Calculated properties

[r2SCAN] Y3Ir2In3 [P-62m, No. 189]: formation enthalpy = -0.7 eV atom⁻¹
[r2SCAN+rVV10] Ba6SbI5 [C2/m, No. 12]: formation enthalpy = -1.6 eV atom⁻¹
[r2SCAN] TaFeRuAl [F-43m, No. 216]: elastic constant C11 = 444 GPa, elastic constant C12 = 148 GPa, elastic constant C44 = 148 GPa
[r2SCAN+rVV10] Ca5As4 [Cmce, No. 64]: energy separation between the two highest valence bands = 0.35 eV
[r2SCAN shifted to the HSE06 gap] SrTiF6 [Fm-3m, No. 225]: direct absorption edge (α = 10 μm⁻¹) = 7.68 eV, direct absorption coefficient at 589 nm = 0.00 per μm, ideal solar conversion efficiency of a 0.5 micron thick PV cell without phonon-assisted absorption = 0.0 %
[r2SCAN] Sr2Au5Sn3 [Ibam, No. 72]: ωp = 3.42 eV, RMS Fermi velocity = 5.55 ×10⁵ m/s, resistivity–mean free path product (ρλ) = 24.8 ×10⁻¹⁶ Ω m², minimum plasma frequency = 3.15 eV, plasma frequency along the direction where it is highest = 3.77 eV, resistivity scaling figure of merit ρλ for the best axis = 19.8 ×10⁻¹⁶ Ω m²
[HSE06] Ba2Cu2Te2S [C2/m, No. 12]: calculated minimum direct energy gap = 1.69 eV, calculated Eg (with SOC) = 1.46 eV, calculated spin-orbit-corrected direct band-gap energy = 1.55 eV
[r2SCAN] Cs2Ba2NpO6 [C2/m]: formation enthalpy = -2.7 eV atom⁻¹
[r2SCAN+rVV10] RbTlS [P3m1]: formation enthalpy = -0.8 eV atom⁻¹
[r2SCAN] ZrGeO4 [I41/a, No. 88]: effective mass of electrons = 1.20 mₑ
[r2SCAN+rVV10] BaAg2Se2 [I4/mmm, No. 139]: mean Bader atomic volume of silver = 19.5 Å3, mean Bader atomic volume of barium = 26.9 Å3, mean Bader atomic volume of selenium = 28.4 Å3
[r2SCAN] ScHf7 [Immm, No. 71]: EFG tensor eigenvalue Vzz for Sc = 0.46 ×10²¹ V/m², asymmetry parameter of the electric field gradient at Sc = 0.78, absolute value of eQV_zz/h at the scandium nucleus = 2.46 MHz, highest Sc NQR frequency = 0.493 MHz